Computed values

1. ZrNbMn₂ (space group P4/mmm, tetragonal): DFT (r2SCAN) mean atomic volume 15.1 Å^3/atom
2. CdAlSbS (space group R3m, rhombohedral): DFT (PBEsol) mean atomic volume 26.8 Å^3/atom